- Rh₃In (No. 221), lattice fixed to that of Pt₃In: DFT (PBEsol) lowest zone-centre optic mode frequency (negative when imaginary) 96.92 cm-1, electron-phonon coupling constant λ 0.732, electronic mean free path at T = 300 K 2.612 nm
- Sr₄N₂HI (No. 166): HSE06 hybrid DFT lowest zone-centre optic mode frequency (negative when imaginary) 40.09 cm-1
- ordered Ba₀.₂₅Sr₀.₇₅O (No. 221), (001) in-plane biaxial strain of +2%: HSE06 hybrid DFT lowest zone-centre optic mode frequency (negative when imaginary) 62.89 cm-1
- HfPtAg (No. 107): HSE06 hybrid DFT lowest zone-centre optic mode frequency (negative when imaginary) 115.5 cm-1
- In₂GaP₃ (No. 119), at 2 GPa: DFT (PBEsol) lowest zone-centre optic mode frequency (negative when imaginary) 58.95 cm-1, average lattice thermal conductivity at 300 K 36.80 W/m·K, lattice thermal conductivity perpendicular to the c axis at 300 K 40.41 W/m·K, orientation-averaged phonon thermal conductivity at 300 K for isotopically pure material 37.63 W/m·K
- PbSnSSe (No. 160), at 1.5 GPa: r2SCAN meta-GGA lowest zone-centre optic mode frequency (negative when imaginary) 13.16 cm-1
- ordered Cd₀.₅Mg₀.₅S (No. 31), -1.2% [001] uniaxial strain: DFT (PBEsol) lowest zone-centre optic mode frequency (negative when imaginary) 50.37 cm-1, mean electronic dielectric constant ε∞ 5.058, n_avg (long-wavelength limit, mean over directions) 2.249
- PdSi₂ (No. 225), lattice fixed to that of NiSi₂: DFT (PBEsol) lowest zone-centre optic mode frequency (negative when imaginary) 361.9 cm-1